Simulation summary

crystal & space group & functional & effective electron mass at 13° to the ab-plane normal [m_e] & m$_{e}$* (25° from [100]) [m_e] & electron effective mass m$_{e}$* (17° off the b-axis) [m_e] \\
\hline
NaSn(C2O4)F·H2O & P-1 & r2SCAN+rVV10 & 3.0 & 6.6 & 14 \\